Simulation summary

| Compound | Space group | Method | Lowest zone-center optical phonon frequency (negative if imaginary) [1/cm] |
|---|---|---|---|
| CrIn₂TiO₆ | P6̄m2 | PET-OMat-S (machine-learned potential) | 75.90 |
| tetragonal AgInSe₂ | - | PBE | 29.05 |